DFT results

Calculations on the reaction Ir(C2H4)2(acac)* → Ir(C2H4)(acac)* + C2H4* on Ir(111) (acac: acetylacetonate) with rev-vdW-DF2 (remark: it probably has a faster way to split; DFT didn't follow the whole path) yield a length of the breaking Ir-C bond in the transition state of 2.16 Å, a rigid-slab imaginary frequency at the first-order saddle point, given as a positive number of 274 cm-1, a net QTAIM charge on the adsorbate in the transition state of 0.02 e and a zero-point energy correction to the forward activation energy of -0.05 eV.